DFT results

ordered Cd0.25Mg0.75S0.625Te0.375 (P3m1), +1% (0001) biaxial strain by DFT-HSE06 → strain perpendicular to the (0001) plane -0.786 %